Compound, System, Theory, Remark, Result
amorphous InGaZnO4 with a low mass density of 4.75 g cm⁻³, "In atom (with a share of the trapped electrons; neighbours O at 2.11, 2.11 and 2.17 Å; nearest metal Ga at 2.68 Å; 1.59 Å from the defect) at an O vacancy (charge 0; the missing O was bonded to 1 In and 2 Ga; nearest metals In at 1.6 Å, Ga at 1.6 Å, Ga at 2.5 Å, Ga at 3.3 Å and Ga at 3.6 Å)", LAK on r²SCAN geometries, "such values missed their lab check, which had only other elements; a learned potential made the glass; includes a lasting rearrangement of the glass", ¹¹⁵In nuclear quadrupole coupling constant (C_Q) -266 MHz; EFG tensor asymmetry 0.50
amorphous In-Ga-Zn-O (In:Ga:Zn = 3:1:2), "In atom (bonded to 6 O at 2.17 to 2.28 Å), defect-free, melt-quenched sample 7", r2SCAN, "such values missed their lab check, which had only other elements; a learned potential made the glass", ¹¹⁵In nuclear quadrupole coupling constant (C_Q) -69 MHz; EFG tensor asymmetry 0.87
amorphous In2O3, "In atom (bonded to 5 O and 1 H; to 6 O without the defect; 2.20 Å from the defect) at an O vacancy holding one H (charge +1; as H on metal; the missing O was bonded to 3 In; nearest metals In at 2.1 Å, In at 2.3 Å, In at 3.1 Å, In at 3.7 Å and In at 3.9 Å)", HSE06 on r²SCAN geometries, "such values missed their lab check, which had only other elements; a learned potential made the glass; includes a lasting rearrangement of the glass; the sign means little, as η is near 1", ¹¹⁵In nuclear quadrupole coupling constant (C_Q) -178 MHz
amorphous In-Ga-Zn-O (In:Ga:Zn = 2:2:1), "In atom (bonded to 6 O; to 5 O without the defect; 2.57 Å from the defect) at interstitial H (charge -1; as a hydroxyl; nearest metals Ga at 2.4 Å, In at 2.6 Å, In at 2.7 Å, In at 3.2 Å and In at 3.2 Å)", HSE06 on r²SCAN geometries, "such values missed their lab check, which had only other elements; a learned potential made the glass; metals trap two of the electrons, and in HSE06 such forms are almost never as stable as charge +1; includes a lasting rearrangement of the glass", ¹¹⁵In nuclear quadrupole coupling constant (C_Q) 261 MHz
amorphous In-Zn oxide (In:Zn = 1:1), "In atom (bonded to 5 O; 2.46 Å from the defect) at an O vacancy holding one H (charge -1; as H on metal; the missing O was bonded to 3 In and 1 Zn; nearest metals In at 1.7 Å, In at 2.3 Å, In at 2.5 Å, In at 2.5 Å and Zn at 3.5 Å)", HSE06 on r²SCAN geometries, "such values missed their lab check, which had only other elements; a learned potential made the glass; it may ionize in a larger cell; metals trap two of the electrons, and in HSE06 such forms are almost never as stable as charge +1; the sign means little, as η is near 1", ¹¹⁵In nuclear quadrupole coupling constant (C_Q) 164 MHz
amorphous oxide of In and Zn in the atomic ratio 2:1, "In atom (bonded to 6 O at 2.14 to 2.33 Å), defect-free, melt-quenched sample 1", r2SCAN, "such values missed their lab check, which had only other elements; a learned potential made the glass", ¹¹⁵In nuclear quadrupole coupling constant (C_Q) -113 MHz; EFG tensor asymmetry 0.56
amorphous In-Ga-Zn-O (In:Ga:Zn = 1:1:2), "In atom (bonded to 6 O at 2.09 to 2.31 Å), defect-free, melt-quenched sample 1", r²SCAN with semicore states, "such values missed their lab check, which had only other elements; a learned potential made the glass; the sign means little, as η is near 1", ¹¹⁵In nuclear quadrupole coupling constant (C_Q) 247 MHz
amorphous oxide of In and Ga in the atomic ratio 2:1, "In atom (bonded to 6 O at 2.12 to 2.45 Å), defect-free, melt-quenched sample 1", LAK on r²SCAN geometries, "such values missed their lab check, which had only other elements; a learned potential made the glass", ¹¹⁵In nuclear quadrupole coupling constant (C_Q) 253 MHz
amorphous In-Ga-Zn-O (In:Ga:Zn = 4:1:1), "In atom (neighbours O at 2.06, 2.12, 2.15, 2.17 and 2.23 Å; nearest metal In at 3.16 Å; 3.5 Å from the defect) at interstitial H (charge +1; as a hydroxyl; nearest metals In at 2.6 Å, In at 2.6 Å, In at 2.7 Å, In at 3.2 Å and In at 3.5 Å)", r2SCAN, "such values missed their lab check, which had only other elements; a learned potential made the glass; the structure isn't a minimum in HSE06", ¹¹⁵In nuclear quadrupole coupling constant (C_Q) 313 MHz; EFG tensor asymmetry 0.39
amorphous oxide of In and Ga in the atomic ratio 1:1, "In atom (bonded to 6 O; 3.69 Å from the defect) at interstitial H (charge -1; as H on metal; nearest metals Ga at 1.5 Å, In at 1.9 Å, In at 3.1 Å, Ga at 3.2 Å and Ga at 3.2 Å)", HSE06 on r²SCAN geometries, "such values missed their lab check, which had only other elements; a learned potential made the glass; usually not the lowest form at this charge; the sign means little, as η is near 1", ¹¹⁵In nuclear quadrupole coupling constant (C_Q) -211 MHz
amorphous oxide of In and Ga in the atomic ratio 3:1, "In atom (bonded to 4 O; 3.94 Å from the defect) at interstitial H (charge +1; as a hydroxyl; nearest metals In at 2.5 Å, In at 2.7 Å, In at 2.7 Å, In at 2.9 Å and In at 3.2 Å)", r2SCAN, "such values missed their lab check, which had only other elements; a learned potential made the glass", ¹¹⁵In nuclear quadrupole coupling constant (C_Q) -325 MHz; EFG tensor asymmetry 0.35
amorphous In-Ga-Zn-O (In:Ga:Zn = 5:1:3), "In atom (neighbours O at 2.11, 2.18, 2.18, 2.27 and 2.38 Å; H at 1.76 Å; nearest metal Zn at 2.98 Å; 1.76 Å from the defect) at interstitial H (charge -1; as H on metal; nearest metals In at 1.8 Å, Ga at 2.0 Å, Ga at 2.6 Å, Zn at 2.8 Å and In at 3.4 Å)", r2SCAN, "such values missed their lab check, which had only other elements; a learned potential made the glass; usually not the lowest form at this charge", ¹¹⁵In nuclear quadrupole coupling constant (C_Q) -287 MHz; EFG tensor asymmetry 0.34
amorphous oxide of In and Zn in the atomic ratio 5:1, "In atom (bonded to 6 O; to 5 O without the defect; 3.43 Å from the defect) at interstitial H (charge -1; as H on metal; nearest metals In at 1.9 Å, In at 2.0 Å, In at 2.7 Å, In at 2.9 Å and In at 3.4 Å)", HSE06 on r²SCAN geometries, "such values missed their lab check, which had only other elements; a learned potential made the glass; usually not the lowest form at this charge; includes a lasting rearrangement of the glass", ¹¹⁵In nuclear quadrupole coupling constant (C_Q) 210 MHz
amorphous oxide of In and Ga in the atomic ratio 1:2, "In atom (with a share of the trapped electrons; neighbours O at 2.32, 2.33, 2.38, 2.43 and 2.61 Å; nearest metal In at 3.11 Å; 3.54 Å from the defect) at interstitial H (charge -1; as a hydroxyl; nearest metals Ga at 2.5 Å, In at 2.6 Å, Ga at 2.7 Å, In at 2.7 Å and In at 3.5 Å)", r2SCAN, "such values missed their lab check, which had only other elements; a learned potential made the glass; metals trap two of the electrons, and in HSE06 such forms are almost never as stable as charge +1; includes a lasting rearrangement of the glass; the sign means little, as η is near 1", ¹¹⁵In nuclear quadrupole coupling constant (C_Q) -218 MHz; EFG tensor asymmetry 0.92
amorphous In-Ga-Zn-O (In:Ga:Zn = 1:3:6), "In atom (bonded to 5 O; to 6 O without the defect; 2.59 Å from the defect) at an O vacancy (charge 0; the missing O was bonded to 2 In, 1 Ga and 1 Zn; nearest metals Zn at 1.8 Å, In at 1.8 Å, Ga at 2.3 Å, In at 2.6 Å and Zn at 3.3 Å)", r2SCAN, "such values missed their lab check, which had only other elements; a learned potential made the glass; it may ionize in a larger cell", ¹¹⁵In nuclear quadrupole coupling constant (C_Q) 246 MHz; EFG tensor asymmetry 0.83
amorphous In-Ga-Zn-O (In:Ga:Zn = 4:2:3), "In atom (bonded to 5 O; to 6 O without the defect; 2.24 Å from the defect) at an O vacancy (charge +2; the missing O was bonded to 2 In and 2 Zn; nearest metals In at 2.2 Å, Zn at 2.3 Å, Zn at 2.4 Å, In at 2.5 Å and In at 3.4 Å)", HSE06 on r²SCAN geometries, "such values missed their lab check, which had only other elements; a learned potential made the glass", ¹¹⁵In nuclear quadrupole coupling constant (C_Q) -271 MHz
amorphous In-Ga-Zn-O (In:Ga:Zn = 3:1:1), "In atom (neighbours O at 2.13, 2.16, 2.20, 2.26 and 2.57 Å; H at 1.79 Å; nearest metal Ga at 3.01 Å; 1.79 Å from the defect) at interstitial H (charge -1; as H on metal; nearest metals In at 1.8 Å, Ga at 1.8 Å, In at 3.1 Å, Ga at 3.1 Å and In at 3.4 Å)", r2SCAN, "such values missed their lab check, which had only other elements; a learned potential made the glass; usually not the lowest form at this charge", ¹¹⁵In nuclear quadrupole coupling constant (C_Q) -306 MHz; EFG tensor asymmetry 0.23
amorphous In-Ga-Zn oxide (In:Ga:Zn = 2:1:1), "In atom (bonded to 6 O; 2.96 Å from the defect) at interstitial H (charge +1; as a hydroxyl; nearest metals Ga at 2.3 Å, In at 2.4 Å, Ga at 2.5 Å, Ga at 2.8 Å and In at 3.0 Å)", HSE06 on r²SCAN geometries, "such values missed their lab check, which had only other elements; a learned potential made the glass", ¹¹⁵In nuclear quadrupole coupling constant (C_Q) -88 MHz
amorphous In-Ga-Zn-O (In:Ga:Zn = 2:1:2), "In atom (bonded to 5 O; 2.67 Å from the defect) at interstitial H (charge -1; as H on metal; nearest metals Zn at 1.5 Å, Zn at 1.9 Å, Zn at 2.3 Å, In at 2.7 Å and Zn at 3.3 Å)", r2SCAN, "such values missed their lab check, which had only other elements; a learned potential made the glass; usually not the lowest form at this charge; includes a lasting rearrangement of the glass", ¹¹⁵In nuclear quadrupole coupling constant (C_Q) -308 MHz; EFG tensor asymmetry 0.62
amorphous In-Ga-Zn-O (In:Ga:Zn = 10:1:1), "In atom (bonded to 6 O; 3.37 Å from the defect) at an O vacancy holding one H (charge +1; as H on metal; the missing O was bonded to 4 In; nearest metals In at 2.1 Å, In at 2.2 Å, In at 2.3 Å, In at 2.6 Å and In at 3.5 Å)", LAK on r²SCAN geometries, "such values missed their lab check, which had only other elements; a learned potential made the glass", ¹¹⁵In nuclear quadrupole coupling constant (C_Q) 191 MHz
amorphous In-Zn oxide (In:Zn = 1:2), "In atom (bonded to 5 O; 2.27 Å from the defect) at an O vacancy (charge +2; the missing O was bonded to 1 In and 3 Zn; nearest metals In at 2.3 Å, Zn at 2.4 Å, Zn at 2.5 Å, Zn at 2.7 Å and Zn at 3.3 Å)", HSE06 on r²SCAN geometries, "such values missed their lab check, which had only other elements; a learned potential made the glass", ¹¹⁵In nuclear quadrupole coupling constant (C_Q) 231 MHz
amorphous In-Ga-Zn-O (In:Ga:Zn = 5:1:6), "In atom (with a share of the trapped electrons; neighbours O at 2.10, 2.16 and 2.23 Å; nearest metal Zn at 2.56 Å; 3.57 Å from the defect) at interstitial H (charge -1; as a hydroxyl; nearest metals In at 2.2 Å, Zn at 2.4 Å, Zn at 2.5 Å, In at 2.5 Å and In at 2.9 Å)", r2SCAN, "such values missed their lab check, which had only other elements; a learned potential made the glass; metals trap two of the electrons, and in HSE06 such forms are almost never as stable as charge +1; includes a lasting rearrangement of the glass", ¹¹⁵In nuclear quadrupole coupling constant (C_Q) -400 MHz; EFG tensor asymmetry 0.51